PBEsol+SOC predicts that Sr$_{2}$Cr$_{3}$As$_{2}$O$_{2}$ (I$\bar{4}$m2) (P = 12 GPa) has a net spin moment of 0.34 Bohr magnetons per atom.